Calculated properties

compound; space group; functional; result
WLiCl6; P1, no. 1; r²SCAN+U+rVV10; "hole mass 6° off [01−1] 7.6 m0; effective hole mass along a direction 2° from the a axis 16 m0; hole mass 9° off [011] 22 m0"
HfBa4As4; P42/nmc, no. 137; r²SCAN+rVV10; "hole eff. mass (ab plane) 0.77 m0; hole effective mass along c 0.99 m0"
NaGdTeS; R3m; r²SCAN+rVV10; "hole eff. mass (ab plane) 0.53 m0; hole effective mass along c 5.3 m0"
NbRhCa2O6; P21/c, no. 14; DFT-r2SCAN; "hole effective mass perpendicular to the ab plane 3.7 m0; hole mass along the b-axis 4.7 m0; hole eff. mass (a direction) 5.1 m0"
indium(I) bromide; Cmcm, no. 63; r²SCAN+rVV10; "hole effective mass along c 0.16 m0; hole eff. mass (a direction) 0.35 m0; hole mass along the b-axis 1.0 m0"
PdEuF6; R-3, no. 148; DFT-r2SCAN; "hole eff. mass (ab plane) 6.5 m0; hole effective mass along c 5.9 m0"
Ta2Co2O7; C2/m, no. 12; r²SCAN+U; "hole mass along the b-axis 3.3 m0; hole effective mass at 2° from the c axis 9.2 m0; hole effective mass at 2° from the normal to the bc plane 17 m0"
TmDy2N3; P-3m1, no. 164; DFT-r2SCAN; "hole eff. mass (ab plane) 0.46 m0; hole effective mass along c 0.49 m0"
UO8P2; C2/m, no. 12; r²SCAN+rVV10; "hole mass along the b-axis 11 m0; hole eff. mass (a direction) 17 m0"
BiAgF4; P4/mmm, no. 123; DFT-r2SCAN; "hole eff. mass (ab plane) 13 m0; hole effective mass along c 11 m0"
PbRb2I2F2; I4/mmm, no. 139; r²SCAN+rVV10; "hole eff. mass (ab plane) 1.3 m0; hole effective mass along c 23 m0"
C6H8Cl2F3N3; Cmcm, no. 63; r²SCAN+rVV10; "hole mass along the b-axis 0.82 m0; hole effective mass along c 0.89 m0"
copper(III) fluoride; P6322, no. 182; DFT-r2SCAN; "hole eff. mass (ab plane) 3.0 m0; hole effective mass along c 3.1 m0"
AgBSe2; C2/c, no. 15; DFT-r2SCAN; "hole effective mass at 10° from the c axis 0.84 m0; hole mass along the b-axis 1.1 m0; hole effective mass at 10° from the normal to the bc plane 2.2 m0"
AcH2At; P-3m1, no. 164; r²SCAN+rVV10; "hole eff. mass (ab plane) 0.97 m0; hole effective mass along c 3.3 m0"
HgKRb2F5; Immm, no. 71; DFT-r2SCAN; "hole eff. mass (a direction) 0.58 m0; hole mass along the b-axis 16 m0"
NH4HPO3F; P-1, no. 2; r²SCAN+rVV10; "hole mass 3° off [01−1] 6.0 m0; hole mass 8° off [111] 49 m0"
Mn2K3Cl7; I4/mmm, no. 139; r²SCAN+U+rVV10; "hole eff. mass (ab plane) 7.2 m0; hole effective mass along c 4.4 m0"
Sm3TbP4O16; Cm, no. 8; DFT-r2SCAN; "hole mass along the b-axis 2.6 m0; effective hole mass mh parallel to [10−1] 2.8 m0; effective hole mass mh parallel to [101] 8.5 m0"
URb2IBr5; Cm, no. 8; r²SCAN+U; "effective hole mass along a direction 8° from the a axis 4.8 m0; hole mass along the b-axis 7.6 m0; hole effective mass at 8° from the normal to the ab plane 9.1 m0"
C9H8S3; P212121, no. 19; r²SCAN+rVV10; "hole eff. mass (a direction) 16 m0; hole effective mass along c 21 m0; hole mass along the b-axis 22 m0"
C6H21Cl3N2; P21, no. 4; r²SCAN+rVV10; "hole mass along the b-axis 8.2 m0; hole effective mass along c 10 m0"
C9H12BIO5; P-1, no. 2; r²SCAN+rVV10; "hole effective mass at 17° from the normal to the ab plane 1.6 m0; effective mass of holes at 11° to the b-axis 5.0 m0"
LaNa2CsCl6; R3, no. 146; r²SCAN+rVV10; "hole eff. mass (ab plane) 4.3 m0; hole effective mass along c 36 m0"
PbCs4O3; P21, no. 4; r²SCAN+rVV10; "hole mass along the b-axis 8.1 m0; hole effective mass at 2° from the normal to the bc plane 16 m0; hole effective mass at 2° from the c axis 46 m0"
LiCuNiF6; P42nm; r²SCAN+U; "hole eff. mass (ab plane) 18 m0; hole effective mass along c 39 m0"
Na3PO3S; R3c, no. 161; DFT-r2SCAN; "hole eff. mass (ab plane) 22 m0; hole effective mass along c 2.4 m0"
pentasodium aluminate; Pbca, no. 61; DFT-r2SCAN; "hole mass along the b-axis 13 m0; hole eff. mass (a direction) 33 m0"
stillwellite-type PrGeBO5; P31, no. 144; DFT-r2SCAN; hole effective mass along c 1.0 m0
Sr2NiN2; I4/mmm; DFT-r2SCAN; "hole eff. mass (ab plane) 4.3 m0; hole effective mass along c 19 m0"
ZnBa2S3; Pnma, no. 62; r²SCAN+rVV10; "hole effective mass along c 0.92 m0; hole eff. mass (a direction) 1.3 m0; hole mass along the b-axis 2.6 m0"
Cd(NH3)2B6O10N2H6; Fdd2; r²SCAN+rVV10; "hole eff. mass (a direction) 3.6 m0; hole mass along the b-axis 4.2 m0; hole effective mass along c 4.8 m0"